Within r2SCAN on HSE06 geometries, titanium incorporated on the silicon sublattice next to beryllium incorporated on the silicon sublattice in 4H-SiC (4H polytype, charge -1, spin 1/2, on the hexagonal site of Si and the quasi-cubic site of Si, about C1 symmetry, nucleus: Si with 4 C at 1.86 to 1.90 Å, 1.86 Å from the atom with the most spin, the 2nd highest in isotropic coupling's size of 3 such) (remark: the isotropic part lacks core polarization) is found to have an isotropic ²⁹Si hyperfine coupling a of 24.9 MHz and an axial ²⁹Si hyperfine coupling b (A∥ = a + 2b) of 0.63 MHz.